Formula	Space group	System	Functional	Remark	Result
trigonal AlB₂P₃	P3m1, #156	at 2.5 GPa	HSE06	doubtful	calculated electronic band gap 0.30 eV
tetragonal gallium aluminum nitride GaAl₂N₃	I4/mmm, #139	at 10 GPa	r2SCAN	-	change in cell volume -3.423 %